{"compound": "Ag2Ba2BiP", "space_group": "P-6m2, hexagonal", "method": "PBE+D4", "remark": "doubtful", "density of states within about 0.4 eV of the Fermi energy [states/eV per atom]": 0.119}
{"compound": "O4SiZr (100) surface", "space_group": "I-4m2, tetragonal", "system": "film thickness 3.8 Å", "method": "HSE06@PBE", "CBM depth below vacuum [eV]": 3.1}
{"compound": "TiSb2", "space_group": "I4/mcm", "system": "(101) surface, 4.3 Å film", "method": "DFT (PBEsol)", "density of states within about 0.2 eV of the Fermi energy [states/eV per atom]": 0.938}
{"compound": "bcc Na", "method": "SCAN", "calculated energy band gap [eV]": 0.0, "observed": "band gap 0 eV (bcc, a metal, no gap)"}
{"compound": "TaC", "system": "(001) film, about 11 Å thick, with Zr for the outermost Ta", "method": "BLYP", "work function Φ [eV]": 2.7}
{"compound": "Si", "system": "neutral interstitial Li (Li_i), 54-atom simulation cell, with respect to the elemental phases", "method": "DFT (r2SCAN)", "formation energy [eV]": 0.4}
{"compound": "Cl4Li2Mn", "space_group": "Fmmm, orthorhombic", "system": "neutral Cl vacancy (VCl) (5-fold site), 28-atom simulation cell, with respect to the elemental phases", "method": "DFT (PBE)", "formation energy [eV]": 4.0}
{"compound": "GeO4Zr", "space_group": "I4_1/a, tetragonal", "system": "neutral O vacancy (VO), 24-atom simulation cell, with respect to the elemental phases", "method": "MACE-MPA-0+D3(BJ) (machine-learned potential)", "formation energy [eV]": 4.3}
{"compound": "As2Ta (001) surface", "space_group": "C2/m, monoclinic", "system": "film thickness 6.7 Å", "method": "optB88-vdW", "remark": "doubtful: it includes the strain energy of another functional's geometry", "surface energy [J/m^2]": 1.9}
{"compound": "InTe", "system": "free-standing 2D crystal", "method": "DFT (PBEsol)", "calculated energy band gap [eV]": 1.2}
{"compound": "beta-Cl2Mg", "system": "free-standing 2D crystal, number of layers: 4", "method": "DFT-LDA", "harmonic mean of the directional hole effective masses [m0]": 5.373}
{"compound": "HfO3SZr", "space_group": "Pmm2, orthorhombic", "system": "neutral interstitial Zr (Zr_i), 24-atom simulation cell", "method": "DFT (PBEsol)", "net magnetic moment of the simulation cell (spin only) [μB]": 0.074, "largest single-site spin moment (m_max) [μB]": 0.011}
{"compound": "PbCdTe2", "space_group": "R-3m", "system": "(11-20) surface, 6.6 Å film", "method": "DFT (PBEsol)", "density of states within about 0.2 eV of the Fermi energy [states/eV per atom]": 0.300}
{"compound": "F2H2K2Mg (001) surface", "space_group": "I4/mmm, tetragonal", "system": "film thickness 6.6 Å", "method": "PBE+D3(BJ)", "valence band maximum below the vacuum level [eV]": 4.0}
{"compound": "Al5N6Sc", "space_group": "R32, rhombohedral", "system": "C dopant on a N site (CN) (site 2 of 3), 8.33% C doping", "method": "DFT-LDA", "remark": "doubtful: the moment doesn't fit the electron count, so bands are partly filled on this k-mesh", "net magnetic moment of the simulation cell (spin only) [μB]": 0.634, "largest single-site spin moment (m_max) [μB]": 0.286}
{"compound": "In2GaN3", "space_group": "P3m1", "system": "Zn substituting for Ga (site 1 of 2), 1 in 6", "method": "PET-OMat-S (machine-learned potential)", "substitution energy E_sub [eV]": 1.4}
{"compound": "Li4Pt4ZnGa7", "space_group": "Fd-3m", "system": "far pair", "method": "SCAN", "remark": "doubtful", "density of states within about 0.4 eV of the Fermi energy [states/eV per atom]": 0.229}
{"compound": "GaBAsSb", "space_group": "R3m", "system": "neutral As vacancy, 28-atom cell, from the pure elements", "method": "DFT (PBEsol)", "formation energy [eV]": 2.4}
{"compound": "Mo4Ti", "space_group": "Fmmm, orthorhombic", "method": "DFT (PBE)", "density of states within about 0.2 eV of the Fermi energy [states/eV per atom]": 0.825}
{"compound": "GeHfO3", "system": "free-standing 2D crystal", "method": "DFT (r2SCAN)", "mean distance to the closest neighbouring atom [Å]": 2.005, "thickness between the outermost atoms [Å]": 4.099, "unit-cell parameter a [Å]": 5.274, "mean Ge–neighbor distance (3 nearest neighbors) [Å]": 1.988}
{"compound": "Al4As3Sb (010) surface", "space_group": "Cm, monoclinic", "system": "film thickness 4.1 Å", "method": "HSE06@PBE", "CBM depth below vacuum [eV]": 3.4}
{"compound": "AlB2N3 (010) surface", "space_group": "Cc, monoclinic", "system": "film thickness 4.0 Å", "method": "DFT (r2SCAN)", "surface energy [J/m^2]": 2.7}
{"compound": "Ge2SeTe", "space_group": "R3m, rhombohedral", "system": "Bi dopant on a Te site (BiTe) (site 2 of 2), sublattice concentration 1/8", "method": "PET-OMat-S (machine-learned potential)", "substitution energy E_sub [eV]": 1.0}
{"compound": "Cd6Mg2SSe4Te3", "space_group": "Cm, monoclinic", "method": "LAK", "remark": "doubtful: it includes the strain energy of another functional's geometry", "MgCd3Se2Te2–MgCd3Se2S2 mixing energy (Pm endmembers as reference) [meV atom⁻¹]": 7.930}